DFT results

Formula  Space group  Functional  Formation energy [eV per atom]
HfCdCu2Se2Te2  No. 42  PBEsol  -0.39